Computed values

| crystal | case | theory | remark | transition level above valence band of β-Ga2O3 (+2/+1) [eV] | transition level above valence band of β-Ga2O3 (+1/0) [eV] |
|---|---|---|---|---|---|
| oxygen vacancy close to the interface between amorphous SiO2 and (-201) β-Ga2O3 | d = 5.8 Å from interface 2 into a-SiO2, local coordination 2 × Si | TASK | one site in one model; a metastable level in HSE06; not converged with the cell's size; the same calculation in HSE06 missed its lab check | 2.52 | 0.29 |